DFT results

tetragonal Ba2SiP4 in I-42d, no. 122; r²SCAN+rVV10; net magnetic moment: 0.00 μB per atom